First-principles data

| Formula | Case | Method | Remark | Total electron-impact ionization cross section Q_ion(10 eV) [Å²] | Total electron-impact ionization cross section Q_ion(12 eV) [Å²] | Total electron-impact ionization cross section Q_ion(15 eV) [Å²] | Total electron-impact ionization cross section Q_ion(20 eV) [Å²] | Total electron-impact ionization cross section Q_ion(30 eV) [Å²] | Total electron-impact ionization cross section Q_ion(50 eV) [Å²] |
|---|---|---|---|---|---|---|---|---|---|
| gaseous InMe2(CH2SiMe3) | name: dimethyl(trimethylsilylmethyl)indium | binary-encounter-Bethe (BEB) theory on Hartree-Fock orbitals with an ωB97M-V threshold | not checked against measurements | 0.319 | 1.09 | 3.21 | 9.01 | 16.9 | 23.4 |